Computed values

With CHGNet 0.3.0 (machine-learned potential), we obtain for TiBiAl$_2$O$_6$ in #146 a lowest zone-center optical phonon frequency (negative if imaginary) of 82.24 cm^-1.
Calculations on MgHgSeTe in R3m (-1.5% uniaxial strain along [1-100]) with MACE-MPA-0 (machine-learned potential) yield a lowest zone-center optical phonon frequency (negative if imaginary) of 37.45 cm^-1.
With PET-OMat-S (machine-learned potential), we obtain for ordered Hg$_{0.5}$Zn$_{0.5}$Te in #115 (-1.5% biaxial strain in the (110) plane) a lowest zone-center optical phonon frequency (negative if imaginary) of 30.62 cm^-1.
With PET-OMat-S (machine-learned potential), we obtain for HgCdSb in #216 (on the lattice of AgCdSb) a lowest zone-center optical phonon frequency (negative if imaginary) of 94.27 cm^-1.
Calculations on CrTaN$_2$ in #123 with SevenNet-0 (machine-learned potential) yield a lowest zone-center optical phonon frequency (negative if imaginary) of 46.61 cm^-1.
With GGA-PBE, we obtain for fluorite-type PtSn$_2$ in #225 (-2.4% biaxial strain in the (001) plane, other dimensions held) a lowest zone-center optical phonon frequency (negative if imaginary) of 134.7 cm^-1.
With PET-OMat-S (machine-learned potential), we obtain for In4AlP5 in Imm2 a lowest zone-center optical phonon frequency (negative if imaginary) of 56.51 cm^-1.
With DFT-LDA, we obtain for 1T-TiS$_2$ (remark: doubtful) a lowest zone-center optical phonon frequency (negative if imaginary) of 211.9 cm^-1.
Calculations on ordered In$_{0.5}$Ga$_{0.5}$Se$_{0.5}$Te$_{0.5}$ in #160 with PET-OMAD-S+D3(BJ) (machine-learned potential) yield a lowest zone-center optical phonon frequency (negative if imaginary) of 41.25 cm^-1.
Calculations on PtS in #131 (+3% biaxial strain in the (100) plane, other dimensions held) with GFN1-xTB (tight binding) yield a lowest zone-center optical phonon frequency (negative if imaginary) of 73.19 cm^-1.
Calculations on AgCuIn$_4$ in #97 with vdW-DF-C09 yield a lowest zone-center optical phonon frequency (negative if imaginary) of 67.54 cm^-1.
Calculations on ZnSnS$_3$ in #156 (started as P3m1) with PBE+D3(BJ) yield a lowest zone-center optical phonon frequency (negative if imaginary) of 28.69 cm^-1.